Calculated properties

At the r²SCAN level, chalcopyrite CdSiP$_2$ (same cell size and shape as CdSiAs$_2$) (remark: without LO-TO splitting) shows a maximum zone-center phonon frequency (no LO-TO splitting) of 404 cm-1.